Computed values

We ran DFT (PBEsol) on CuAl2 (θ phase) (211) twin boundary with Pd on Al sites (1 solute atom per 0.74 nm²) (remark: not checked against measurements) and found that its energy change on moving the solute from a substitutional site in bulk CuAl2 to the most stable segregation site is -0.59 eV. When a Ta interstitial defect in ZrB2 [P6/mmm] is calculated with DFT (r2SCAN), the partial charge on tantalum from Bader analysis is 1.09 e, the magnetic moment on the Ta atom is 0 μ_B, the defect relaxation volume is 31.1 Å³ and the nearest Ta–B separation is 2.03 angstrom. When a heterostructure of monolayer GaS on polar monolayer CuGaP2Se6 (polar layer strained into a √3×√3 on 1×1 coincidence cell at 30° rotation, its side without copper facing GaS and its dipole pointing the opposite way) is calculated with rev-vdW-DF2 with spin-orbit coupling (remark: not checked against measurements), the valence band maximum relative to the vacuum above, at Γ in the supercell's folded zone is -5.604 eV, the share of the VBM partial charge density in layer 1 from the bottom is 100 %, the share of the VBM partial charge density in layer 2 from the bottom is 0.00 %, the conduction band edge E_c at the supercell Γ point with respect to the vacuum above the slab is -4.815 eV, the layer-projected weight of the conduction band minimum (CBM) on layer 1 from the bottom is 93 % and the layer-projected weight of the conduction band minimum (CBM) on layer 2 from the bottom is 7 %. When a pair made of a Hf atom occupying an In lattice site and a W atom occupying an In lattice site in ZnGaInO4 [P2/m] (cation-ordered, two In sites, one 6-fold O-coordinated at a mean 2.19 Å, the other 6-fold O-coordinated at a mean 2.19 Å, total moment 1 μB (charge +3) and 2 μB (charge +2), metastable at charge +3) is calculated with DD-r2SCAN (remark: the pair isn't bound at some charges; such values missed their lab check), the photoluminescence linewidth at 0 K for recombination of a valence-band hole with the defect in charge state +2 is 0.47 eV. We ran HSE06 at r2SCAN's lattice on a pair made of a N atom occupying an O lattice site and a Zr atom occupying an Al lattice site in corundum (Al2O3) (charge -1, C1 symmetry, local vibrational mode: the only one) (remark: its lab check passed, but had no case like this; may lie within the host's longitudinal optical band) and found that its harmonic frequency ω is 920 cm^-1. When polar Pca2₁ Hf0.5Zr0.5O2 with cation-site Ga and anion-site F fractions of 3.12% and 1.56% respectively (cell and ions relaxed to zero stress, single Zr16Hf15GaO63F SQS cell) is calculated with r2SCAN+rVV10 (remark: not checked against measurements), the mean optical dielectric constant is 4.85. When the elementary step *N2H4 → 2 *NH2 on Ir(111) in the presence of 7.8 preadsorbed CO species per nm² (surface cell area 1.03 nm²) is calculated with RPBE//rev-vdW-DF2 (remark: the layer rearranges into a higher form than its reference, and a lower one may exist; any barrier to entering the layer is left out; the saddle is mainly another motion than the bond's breaking), the energy of the activated complex relative to the reactant in the gas phase is 0.67 eV. We ran DFT (r2SCAN) on interstitial He diffusion in AlMo3 [Pm-3n] (at the highest-energy saddle point for 3D diffusion, He coordinated by 3 Mo and 1 Al) and found that its nearest He–Mo separation is 1.83 angstrom, its nearest He–Al separation is 1.92 angstrom, its distance from He to the nearest ideal Mo lattice site is 1.64 angstrom and its He jump distance is 1.35 angstrom. We ran PBEsol ΔSCF on r2SCAN+rVV10 geometries on a Cl atom (bonded to 3 W of the surface) of the adsorbed product of the step TiCl4 → TiCl3* + Cl* on bare W(110) surface (at a coverage of 0.88/nm²) (remark: not checked against measurements; the product may have lower forms) and found that its BE(Cl 2p3/2) + Φ(adsorbate-free surface) − BE(Cl 2p3/2, Cl bonded to Ti in TiCl4 gas) is -1.46 eV. We ran DFT (r2SCAN) on Ag [Fm-3m] (under (111)[1-10] shear, all other stress components relaxed) (remark: so low a stress is rough, and there may be a later peak) and found that its shear component of the Cauchy stress at an imposed shear strain of 1.4% is 0.25 GPa, its shear component of the Cauchy stress at an imposed shear strain of 3.5% is 0.62 GPa, its shear component of the Cauchy stress at an imposed shear strain of 7% is 1.16 GPa, its shear component of the Cauchy stress at an imposed shear strain of 10.5% is 1.44 GPa, its shear component of the Cauchy stress at an imposed shear strain of 12.2% is 1.49 GPa and its shear component of the Cauchy stress at an imposed shear strain of 14% is 1.48 GPa. We ran r2SCAN+rVV10//rev-vdW-DF2 on the reaction Rh(CH2CHCHCH2)(Cp)* → Rh(cyclo[CCHCHCHCH])(CH2CHCHCH2)* + H* on Rh(111) precovered with 7.6 CO per nm² (surface cell area 1.57 nm²) (remark: the same calculation in rev-vdW-DF2 missed its lab check on clean surfaces' barriers; the barrier may be too low, as DFT didn't follow the whole path; the slab's lower magnetic state isn't used) and found that its energy of the activated complex relative to the reactant in the gas phase is -2.32 eV and its coverage-induced shift of the transition-state energy from its clean-surface value, both relative to the gas phase is 0.42 eV. We ran ωB97M-V//ωB97X-D3(BJ) on gaseous As(NEtMe)2(OH) (name: bis(ethylmethylamino)(hydroxy)arsine) (remark: not checked against measurements) and found that its ionisation energy (vertical) is 7.97 eV and its AIE is 7.33 eV. We ran r2SCAN+rVV10 on the band of the rock of CH3 bonded to Si (the highest in wavenumber of 3 such; 3 modes per cell) at the reacting site before the step O-SiMe3* + Al2Me6 → O-Al2Me5* + SiMe4 (earlier: SiMe3(NMe2) binds at O-H and loses NMe2 as HNMe2) on Q³ α-cristobalite SiO2(101) surface (4.9 SiOH nm⁻²) (cell area 1.6 nm²) (remark: not checked against measurements) and found that its out-of-plane IR intensity per cell is 18 km/mol. When ZnO [P63mc] (B4 structure, biaxial tension with ε_xx = ε_yy and σ_zz = 0, z ⊥ (10-10)) is calculated with DFT (r2SCAN), the average biaxial true stress at 0.8% equibiaxial strain is 1.54 GPa, the average biaxial true stress at 2% equibiaxial strain is 3.81 GPa, the average biaxial true stress at 4% equibiaxial strain is 7.79 GPa, the average biaxial true stress at 6% equibiaxial strain is 11.6 GPa, the average biaxial true stress at 8% equibiaxial strain is 15.2 GPa and the average biaxial true stress at 10% equibiaxial strain is 18.4 GPa. When a pair made of a N atom occupying an As lattice site and an O atom occupying an As lattice site in GaAs (charge 0, spin 1/2, about Cs symmetry, nucleus: As with 4 Ga at 2.44 to 2.55 Å, 2.55 Å from the atom with the most spin, mean of 2 alike) is calculated with PBEsol on HSE06 geometries (remark: this charge is never the stable one; the isotropic part lacks core polarization; in a test radical the isotropic part was over 25% off the all-electron value), the Fermi contact hyperfine constant of ⁷⁵As is 126 MHz and the ⁷⁵As anisotropic hyperfine constant b (A∥ = a + 2b) is 20.2 MHz. We ran HSE06 on r2SCAN geometries on an O atom (bonded to 4 Zn at 1.93 to 2.06 Å) in amorphous In-Ga-Zn oxide (In:Ga:Zn = 1:1:2) (defect-free, quenched sample 8) (remark: such values missed their lab check; a learned potential made the glass) and found that its ¹⁷O quadrupole coupling C_Q (eQV_zz/h) is -2.70 MHz.